Computed values

La<sub>2</sub>Pt<sub>4</sub>B [P2<sub>1</sub>/m], temperature: 1600 by PET-MAD, by classical dynamics → mean CLTE, 300 K to 1600 K (MD, universal potential) 10.7 ppm/°C